Calculated properties

Ge (Fd-3m) doped with 1.85 at.% substitutional Al (8.1×10²⁰ cm⁻³), periodic neutral impurities, r2SCAN lattice of the undoped host, spin-orbit coupling neglected, conduction band minimum taken at the L point; LAK on r2SCAN geometries (remark: not checked against measurements); number of free holes per dopant 1
bulk SiGe (F-43m) in which 0.926% of the silicon sites are occupied by indium (impurity density 2.2×10²⁰ cm⁻³), ordered alloy, periodic dopants in charge state q = 0, undoped lattice parameters from r2SCAN, w/o SOC; TASK on r2SCAN geometries (remark: not checked against measurements); number of free holes per dopant 1
bulk InAs (F-43m) in which 1.56% of the indium sites are occupied by cadmium (impurity density 2.8×10²⁰ cm⁻³), ordered doping with neutral centers, lattice parameters constrained to undoped r2SCAN+rVV10 values, excluding spin-orbit coupling; r²SCAN (remark: not checked against measurements); number of free holes per dopant 1
hexagonal 2H-MoSe<sub>2</sub> (P63/mmc) with Se sites 2.08% occupied by As (6.7×10²⁰ dopants/cm³), bulk layered compound, periodic impurities in the neutral charge state, lattice vectors from r2SCAN+rVV10 before doping, SOC off; LAK on r2SCAN+rVV10 geometries (remark: not checked against measurements); number of free holes per dopant 1
crystalline InAs (F-43m) containing 6.25 C_As impurities per hundred As sites (1.1×10²¹ cm⁻³), ordered doping with neutral centers, lattice parameters constrained to undoped r2SCAN+rVV10 values, excluding spin-orbit coupling; r²SCAN (remark: not checked against measurements); number of free holes per dopant 1
heavily aluminum-doped 4H-SiC (P6_3mc) with 1.56% silicon-site substitution (7.6×10²⁰ cm⁻³), neutral dopant in a periodic supercell, hexagonal site with 4 C neighbors, undoped r2SCAN lattice parameters, 3m site symmetry, without SOC; LAK on r2SCAN geometries (remark: not checked against measurements; another form is close in energy, and other methods may prefer it); number of free holes per dopant 1
Al-doped Si (Fd-3m, 3.12 at.% substitutional Al, 1.5×10²¹ cm⁻³), neutral dopants arranged periodically, fixed undoped r2SCAN cell, without spin-orbit interaction; LAK on r2SCAN geometries (remark: not checked against measurements); number of free holes per dopant 1
SiGe (F-43m) with Al on 3.12% of the Si sites (7.3×10²⁰ cm⁻³), ordered alloy, periodic array of neutral dopants, at the undoped r2SCAN lattice, no spin-orbit coupling; TASK on r2SCAN geometries (remark: not checked against measurements); number of free holes per dopant 1